When CsHBrCl [Ima2] is calculated with r²SCAN+rVV10, the bulk modulus is 14 GPa. When ScZrInGa [P4mm] is calculated with r²SCAN, the shear modulus is 41.0 GPa, the Young's modulus is 107 GPa, the Poisson ratio is 0.30, the density is 6.56 g/cm³, the hydrostatic bulk modulus is 89.8 GPa and the universal anisotropy index is 1.3. When KVO$_{3}$ [P2$_{1}$/m] is calculated with r²SCAN, the energy above hull is 32 meV/atom, the cohesive energy is 5.32 eV/atom and the density is 2.46 g/cm³. In the lab, KVO3 (orthorhombic, Pbcm) shows a density of 2.848 g/cm³ (calculated from measured cell, X-ray density). When BaInMoF6 [P-3] is calculated with r²SCAN+U shifted to the HSE06 gap, the refractive index at 589 nm (across c) is 1.77 and the refractive index at 589 nm (along c) is 1.98.